DFT results

Compound & Space group & Method & Result \\
\hline
Fe$_3$Ni$_3$Si$_2$ & Pmmm & DFT (r2SCAN) & volume 11.0 Å³ per atom \\
BeCd$_4$Se$_5$ & I$\bar{4}$ & r²SCAN+rVV10 shifted to the HSE06 gap & refractive index at long wavelengths 2.48; electronic permittivity 6.14; refractive index at 589 nm 2.77; birefringence at long wavelengths 0.011; birefringence at 589 nm 0.023; onset of direct absorption at 1 per μm 2.00 eV \\
Al$_3$CoSi$_2$Zr$_3$ & P$\bar{6}$2m & DFT (r2SCAN) & mean Bader basin volume (Zr) 14.8 Å³; mean Bader basin volume (Co) 24.5 Å³; mean Bader basin volume (Al) 9.2 Å³; mean Bader basin volume (Si) 25.7 Å³ \\
Ca$_{11}$GaP$_9$ & Iba2 & DFT (r2SCAN) & hole mass (along a) 0.33 m_e; hole mass (along c) 0.54 m_e; hole mass (along b) 1.2 m_e \\
C$_2$F$_5$La$_4$ & Immm & DFT (r2SCAN) & shear modulus 28.4 GPa; Young's modulus 74.1 GPa; Poisson ratio 0.30; density 5.47 g/cm³; hydrostatic bulk modulus 61.3 GPa; universal anisotropy index 0.53 \\
Sr2Ti6O11N2 & Cm & r²SCAN+SOC & valence spin splitting 0.00 meV; conduction spin splitting 1 meV \\
Sr6Au3Zn & P21/m & DFT (r2SCAN) & nearest neighbours (Au–Zn) 2.81 Å; nearest neighbours (Au–Au) 2.98 Å; nearest neighbours (Sr–Au) 3.11 Å \\
Cl$_8$N$_4$P$_4$ (K form) & - & r²SCAN+rVV10 & bulk modulus 12 GPa \\
AcBa$_2$KS$_4$ & P2/m & r²SCAN+rVV10 & hole mass (along b) 1.1 m_e; hole mass (at 6° from [101]) 1.5 m_e; hole mass (at 6° from [10−1]) 3.5 m_e \\
RbKTeF6 & P3 & DFT (r2SCAN) & mean Bader charge (Rb) 0.92 e; mean Bader charge (K) 0.91 e; mean Bader charge (Te) 2.75 e; mean Bader charge (F) -0.76 e \\
Ba2ScAg3Bi4 & P-4m2 & r²SCAN+rVV10 & shear modulus 18.8 GPa; Young's modulus 50.1 GPa; Poisson ratio 0.33; density 8.29 g/cm³; hydrostatic bulk modulus 48.6 GPa; universal anisotropy index 0.22 \\
Fr$_3$H$_7$Mg$_2$ & I4/mmm & DFT (r2SCAN) & mean electron effective mass 0.71 electron masses \\